Computed values

With LDA, we obtain for TiOsCoGa (F-43m) an average volume per atom of 12.8 Å3/atom.
With r2SCAN, we obtain for Y3Cu2Ag (P4/mmm) an average volume per atom of 21.8 Å3/atom.